Within r2SCAN+D3(BJ), sulfur mononitride (P21/c) (remark: doubtful) is found to have an electron effective mass m* of 2.25 m_e.

pyrite-type tin dioxide (Pa-3) ([110]–[001] shear strain: +3.38%) was studied in r2SCAN, where its electron effective mass m* equals 0.17 m_e. In experiments on unstrained SnO2 (P42/mnm), the electron mass is 0.3 m_e (density-of-states).

Within PBEsol, Cs3Ag3As2 (R-3m) is found to have an electron effective mass m* of 0.39 m_e.

Within PBEsol, magnesium titanate (Cmcm) is found to have an electron effective mass m* of 1.10 m_e.

Within vdW-DF3-opt2, Rn (P63/mmc) is found to have an electron effective mass m* of 0.30 m_e.

silicon diselenide (P-3m1) ((0001)-plane biaxial strain: +1.5%) was studied in HSE06+D3, where its electron effective mass m* equals 0.32 m_e.

Within vdW-DF, AsSCl (P-1) is found to have an electron effective mass m* of 0.57 m_e.

Cs3Nb2S11 (C2/c) was studied in r2SCAN (remark: doubtful: the differences between the cells may be largely numerical noise or rounding), where its electron effective mass m* equals 3.97 m_e.

CsAuTe (Cmcm) was studied in r2SCAN, where its electron effective mass m* equals 0.46 m_e.

Within PBEsol, MgScAlTe4 (I-4) is found to have an electron effective mass m* of 0.50 m_e.

Sb2SSe2 (Cc) was studied in r2SCAN (remark: doubtful: it relaxed to a cell whose proportions differ from the given one's by over 8%), where its electron effective mass m* equals 0.47 m_e.

Within LDA, Kr (P63/mmc) is found to have an electron effective mass m* of 0.40 m_e. In experiments on Kr (solid, Fm-3m), the electron mass is 0.5 m_e (from Wannier series of methyl iodide impurity, impurity absorption spectra).

MgTiCl6 (P-3) was studied in mBEEF, where its electron effective mass m* equals 3.47 m_e.

Cs3LuF6 (Fm-3m) was studied in MS2, where its electron effective mass m* equals 0.48 m_e.

Rb2BaSiSe4 (I-42m) was studied in LDA, where its electron effective mass m* equals 0.28 m_e.

Within PBEsol, In2PbZrO6 (R3) is found to have an electron effective mass m* of 1.04 m_e.

Within HSE06, Rb2CdGeSe4 (I-4) (+1.5% shear strain between [100] and [001]) is found to have an electron effective mass m* of 0.31 m_e.

Ba4AsTe2I (I4/mmm) was studied in PBEsol, where its electron effective mass m* equals 0.31 m_e.

Ag2SiSeTe2 (Cmc21) was studied in PBEsol (remark: doubtful: the gap is so narrow that the bands may be inverted), where its electron effective mass m* equals 0.07 m_e.

RbLaS2 (R-3m) was studied in PBEsol, where its electron effective mass m* equals 0.63 m_e.

Within MVS, KLiTlBi (R3m) is found to have an electron effective mass m* of 0.29 m_e.

C4OS5 (Pc) was studied in LDA, where its electron effective mass m* equals 1.39 m_e.

C2N2O6S2 (C2/c) (at 1.5 GPa) was studied in HSE06+D3(BJ) (remark: doubtful), where its electron effective mass m* equals 3.80 m_e.

CuGa2PS2 (I-4m2) (uniaxial [001] strain of +4.5%, laterally clamped) was studied in LDA (remark: doubtful: the gap is so narrow that the bands may be inverted), where its electron effective mass m* equals 0.07 m_e.